{"formula": "thermal ALD of Rh on Rh(211) using Rh(acac)3 and HCOOH", "case": "doses: 10 Pa for 2 s then 100 Pa for 10 s, with 5 s purges, acac: acetylacetonate", "xc": "a mean-field microkinetic model on r²SCAN+rVV10//rev-vdW-DF2 (worse than guessing on published processes)", "remark": "this model missed its lab check; every site acts as a step edge in the model; the model has no sink for the precursor's carbon, so any that stays limits growth; the slab's lower magnetic state isn't used; no growth of Rh, with solid C favoured; that may be false, as this functional puts deposition too far uphill", "net growth per cycle (GPC) of Rh at 100 °C [atoms/nm²]": 0.00, "net growth per cycle (GPC) of Rh at 200 °C [atoms/nm²]": 0.00}
{"formula": "thermal ALD of RhSi on Si-terminated MnP-type RhSi(011) (axes b < a < c) from Rh(acac)(CO)2, then SiCl4, then H2", "case": "doses: 10 Pa for 2 s then 100 Pa for 10 s then 100 Pa for 10 s, with 5 s purges, acac: acetylacetonate", "xc": "a mean-field microkinetic model on r²SCAN+rVV10//rev-vdW-DF2 (worse than guessing on published processes)", "remark": "this model missed its lab check; growth from the precursor alone may be false; the precursor already loosens a ligand as it lands; the model has no sink for the precursor's carbon, so any that stays limits growth; self-limited growth, off the film's composition", "net growth per cycle (GPC) of Rh at 400 °C [atoms/nm²]": 5.0, "net growth per cycle (GPC) of Si at 400 °C [atoms/nm²]": 0.29}